DFT results

| Formula | Symmetry | Case | Functional | Remark | Result |
|---|---|---|---|---|---|
| trigonal Cu2InGaO4 | P-3m1, no. 164 | - | PW91 | doubtful | directionally averaged hole effective mass (harmonic mean) 2.967 mₑ |
| monoclinic HgMnTe2 | Cm, no. 8 | in the CdMnTe2 lattice | DFT-PBEsol | - | highest spin moment of any atom 4.086 Bohr magnetons |
| orthorhombic TiSnS4 | Imma, no. 74 | - | DFT-PBE | - | formation enthalpy -0.76 eV per atom |
| Hf2ZrCN2 | C2 | C2 order | RPBE | doubtful: it includes the strain energy of another functional's geometry | formation enthalpy -1.51 eV per atom |
| hexagonal ordered Co2Ge0.5Si0.5 | P-6m2, no. 187 | - | DFT-PBEsol | - | density of electronic states g(E) within roughly 0.2 eV on either side of the Fermi level 0.977 states/eV per atom |
| monoclinic MnPTe3 | C2/m, no. 12 | - | SCAN | - | density of electronic states g(E) within roughly 0.2 eV on either side of the Fermi level 0.371 states/eV per atom; highest spin moment of any atom 3.263 Bohr magnetons |
| monoclinic Ga2AlAs3 | Cc, no. 9 | - | PET-OMat-S (machine-learned potential) | - | bulk modulus B_0 62 GPa |
| monoclinic Y6ScGaN8 | C2/m, no. 12 | - | RPBE | doubtful: it includes the strain energy of another functional's geometry | formation enthalpy -1.29 eV per atom |